DD-r2SCAN run on 4H-SiC (space group P63mc), Si on C's site next to interstitial H, on the quasi-cubic site of C, net spin 1 μB at charge 0 and 0 μB at charge -1, in a metastable form at charge 0 (remark: one charge is never the lowest (negative U); such values missed their lab check) finished: vertical optical emission energy, conduction band to defect, charge 0 before capture = 1.53 eV, optical ionization energy (vertical) for electron detrapping from charge -1 = 2.21 eV, classical (Franck-Condon) emission energy for radiative hole capture at charge -1 = 1.30 eV, vertical excitation energy from the VBM to the defect level, initial charge state 0 = 1.97 eV
HSE06 run on sphalerite (ZnS), Na_Zn–Na_Zn complex, in its lowest form at each charge (remark: the pair may not be bound; not checked against measurements) finished: ε(0/-2) − E_VBM at ΔV/V = -1.5% (hydrostatic) = 1.050 eV, ε(0/-2) − E_VBM at ΔV/V = +1.5% (hydrostatic) = 1.038 eV, (0/-2) transition level above the valence band maximum under -2% biaxial (001) in-plane strain, for the lowest-energy orientation = 1.072 eV, (0/-2) transition level above the valence band maximum under +2% biaxial (001) in-plane strain, for the lowest-energy orientation = 0.979 eV, CTL (0/-2) from the valence band edge at -1% strain, [110] uniaxial loading, most favourable orientation = 1.040 eV, CTL (0/-2) from the valence band edge at +1% strain, [110] uniaxial loading, most favourable orientation = 1.027 eV
PBEsol on HSE06 geometries run on monoclinic Ga2O3, F_O–Ti_Ga complex, charge +1, spin 1/2, on the O site with 3 Ga at a mean 1.91 Å and the Ga site with 6 O at a mean 2.00 Å, about C1 symmetry, nucleus: Ga with 4 O at 1.83 to 1.86 Å, 3.34 Å from the atom with the most spin finished: Voronoi atomic spin population ρ = 0.002 electrons
r2SCAN+rVV10//rev-vdW-DF2 run on reaction MoF6(g) + 2 NH3(g) → MoN(s) + 1/2 N2(g) + 6 HF(g) (remark: this method missed its lab check, putting depositions too far uphill) finished: reaction energy from total electronic energies = 2.36 eV, reaction free energy at 200 °C with each gas at 1 bar = -0.12 eV, reaction free energy at 300 °C with each gas at 1 bar = -0.59 eV, reaction free energy at 400 °C with each gas at 1 bar = -1.05 eV
r2SCAN on HSE06 geometries run on monoclinic ZrO2 (space group P21/c), Cl on O's site next to Nb on Zr's site, charge +1, spin 1/2, on the O site with 3 Zr at a mean 2.09 Å, about C1 symmetry, nucleus: Cl with 1 Nb at 2.37 Å, 2 Zr at 2.45 to 2.62 Å and 3 O at 2.63 to 2.70 Å, part of the defect, 2.37 Å from the atom with the most spin (remark: the isotropic part lacks core polarization; in a test radical the isotropic part was over 25% off the all-electron value) finished: a_iso(³⁵Cl) = -3.12 MHz, b(³⁵Cl) (with A∥ = a + 2b) = 1.50 MHz
RPBE ΔSCF on r2SCAN+rVV10 geometries run on clean (0001) surface of titanium, C atom (in C2H5S; bonded to 2 H, C and S) of reacted EtSH (split into C2H5S (on Ti) and H (on Ti)), coverage 0.84 per nm² (remark: not checked against measurements; other products may be lower) finished: core-level C 1s binding-energy shift (relative to C bonded to 2 H, C and S in gaseous EtSH, after adding the adsorbate-free surface's work function) = -2.12 eV
r²SCAN run on amorphous InZnO_x (In/Zn = 1/3), Zn atom (bonded to 4 O; 3.71 Å from the defect) at an O vacancy (charge +2; the missing O was bonded to 1 In and 3 Zn; nearest metals Zn at 2.2 Å, Zn at 2.2 Å, In at 2.6 Å, Zn at 2.6 Å and Zn at 3.5 Å) (remark: such values missed their lab check; a learned potential made the glass) finished: ⁶⁷Zn C_Q = 25.9 MHz, EFG asymmetry parameter η = 0.41
PBEsol run on bare Ir(111), band of the skeletal bend at C bonded to Co, Ir and O (mixed with the symmetric Co-C stretch of CH bonded to two C and Co; skeletal bend at Ir bonded to C, Co and 9 Ir; the 3rd highest in wavenumber of 3 such; one mode per cell) at the reacting site after the step CoCp(CO)2 → Co(C5H5)(CO)* + CO*, 1.0 nm² cell (remark: not checked against measurements; the product may have lower forms) finished: absolute IR intensity A per cell (E-field perpendicular to the surface) = 0.5 km/mol